Calculated properties

Within HSE06 with spin–orbit coupling, holes in Y₃SbO₇ (Cmcm) is found to have a Seebeck coefficient at 300 K (doping 1e+18 per cm³) of 563 μV/K, a Seebeck coefficient at 300 K (doping 1e+19 per cm³) of 366 μV/K, a Seebeck coefficient at 300 K (doping 1e+20 per cm³) of 182 μV/K and a Seebeck coefficient at 300 K (doping 1e+21 per cm³) of 56 μV/K. Holes in Li₈PtO₆ (R3̄) was studied in HSE06 with spin–orbit coupling (remark: The holes are so heavy that they may hop rather than move in bands, which the calculation assumes), where its Seebeck coefficient at 900 K (doping 1e+18 per cm³) equals 832 μV/K, its Seebeck coefficient at 900 K (doping 1e+19 per cm³) equals 634 μV/K, its Seebeck coefficient at 900 K (doping 1e+20 per cm³) equals 435 μV/K and its Seebeck coefficient at 900 K (doping 1e+21 per cm³) equals 233 μV/K.